Computed values

Within DFT-PBEsol, NpB₂Si in R3̄m is found to have a magnetic moment per atom of 0.87 Bohr magnetons per atom.
Ca₂GeP₂ in Cmc2₁ was studied in DFT-HSE06, where its formation enthalpy equals -0.85 eV/atom.
VNbCN in C2/m (at 9 GPa) was studied in DFT-r2SCAN, where its lattice parameter a equals 10.06 Å, its unit-cell edge length b equals 3.021 Å, its c lattice constant equals 5.233 Å, its crystal density equals 7.206 g/cm^3, its avg. NN distance rNN equals 2.057 Å and its minimum first-shell distance around Nb equals 2.086 Å.
CoTi₂Te₄ in C2/m was studied in DFT-HSE06, where its computed Eg equals 0.00 eV.